When a neutral Pt vacancy (4-fold site) in GdPt2Ge2 (No. 129) (30-atom cell) is calculated with PBEsol, the electronic density of states near the Fermi level (within about 0.4 eV) is 0.762 states/eV per atom, the electron spin polarization in an energy window around EF is -36.40 %, the total magnetic moment per cell is 42.27 Bohr magnetons and the max. atomic spin moment ms is 6.983 Bohr magnetons.
When the (010) surface of Ti2HgBr4 (C2/m) (6.9 Å film) is calculated with HISS, the electron affinity (EA) is 3.45 eV.
We ran OFR2 on Nb2In5 (No. 127) and found that its electronic density of states near the Fermi level (within about 0.4 eV) is 0.441 states/eV per atom.
When OsAl (Pm-3m) is calculated with LDA, the volume is 13.1 Å3/atom.
When Ag2SnTe3(100) (No. 36) (6.7 Å film) is calculated with PET-OMat-S (machine-learned potential), the surface energy γ is 0.13 J/m^2.
When Zn incorporated on the Al sublattice in InGaAlSb3 (No. 38) (1 in 4) is calculated with PBEsol, the substitution energy is 0.14 eV.
We ran r2SCAN on Sc6PAs5(010) (No. 12) (5.7 Å film) and found that its ⟨dNN⟩ is 2.655 angstrom, its slab thickness d between the centres of the outermost atoms is 4.114 angstrom and its shortest interatomic distance d_min is 2.573 angstrom.
When Pt8Ga (No. 139) is calculated with HISS, the electronic density of states near the Fermi level (within about 0.2 eV) is 0.705 states/eV per atom.